Computed values

Within r²SCAN+rVV10, an isolated HfO<sub>2</sub>(011) slab of 5 cation layers cleaved from the bulk polar orthorhombic Pmn21 phase (Miller indices based on a 3.4 × 5.1 × 3.8 Å unit cell, unpassivated, surfaces named according to the polarization before relaxation) (remark: not checked against measurements; the film left that phase as it relaxed, and what it became depends on the search) is found to have a ⟨q<sub>Bader</sub>⟩ of cations in cation layer 1 (numbered from the surface that P points to) of 2.63 e, a ⟨q<sub>Bader</sub>⟩ of cations in cation layer 2 (numbered from the surface that P points to) of 2.66 e, a ⟨q<sub>Bader</sub>⟩ of cations in cation layer 3 (numbered from the surface that P points to) of 2.66 e, a ⟨q<sub>Bader</sub>⟩ of cations in cation layer 4 (numbered from the surface that P points to) of 2.66 e and a ⟨q<sub>Bader</sub>⟩ of cations in cation layer 5 (numbered from the surface that P points to) of 2.63 e.